At the rev-vdW-DF2 level, the band of the skeletal bend at N bonded to two C and Mo (mixed with the skeletal bend at Mo bonded to three N and O; one mode per cell) at the reacting site after the step O-H* + Mo(NtBu)2(NMe2)2 → O-Mo(NtBu)2(NMe2)* + HNMe2 on α-cristobalite SiO2(101) surface with 4.9 single silanol groups per nm² (cell area 1.6 nm²) (remark: not checked against measurements; the product may have lower forms) shows an infrared intensity (per cell, field normal to the surface) of 0.1 km/mol.